Computed values

A Li–vacancy defect pair (Li_Al–V_N) in wurtzite aluminum nitride (P63mc) (charge 0, spin 1/2, about Cs symmetry, nucleus: Al with 3 N at 1.84 to 1.85 Å, with the most spin, mean of 2 alike) was studied in DD-PBE0 on HSE06 geometries (remark: the isotropic part lacks core polarization), where its a_iso(²⁷Al) equals 87.9 MHz and its b(²⁷Al) = (A∥ − A_iso)/2 equals 15.5 MHz.
A Hf–Si defect pair (Hf_Al–Si_Al) in α-alumina (charge -1, spin 1/2, about C3 symmetry, nucleus: Al with 6 O at 1.78 to 1.99 Å, 3.0 Å from the atom with the most spin, mean of 3 alike) was studied in hybrid DFT (HSE06) (remark: this charge is never the stable one; the isotropic part lacks core polarization), where its a_iso(²⁷Al) equals 9.25 MHz and its b(²⁷Al) = (A∥ − A_iso)/2 equals 0.69 MHz.